DD-PBE0 on HSE06 geometries run on cubic yttria, O-Zr pair (O_i–Zr_Y), net charge 0, electron spin 1/2, host Y site with 6 bonds to O averaging 2.28 Å, symmetry close to C1 (remark: this charge is never the stable one) finished: net spin magnetization summed over all O sites = 1.01 electrons, net spin magnetization summed over all Y sites = 0.00 electrons, net spin magnetization summed over all Zr sites = -0.02 electrons
r2SCAN on HSE06 geometries run on monoclinic ZrO2 [P21/c], Sc on Zr's site next to a vacancy of O, charge +2, spin 1/2, on the O site with 3 Zr at a mean 2.09 Å, about C1 symmetry finished: net spin magnetization summed over all O sites = 1.04 electrons, net spin magnetization summed over all Sc sites = -0.01 electrons, net spin magnetization summed over all Zr sites = -0.03 electrons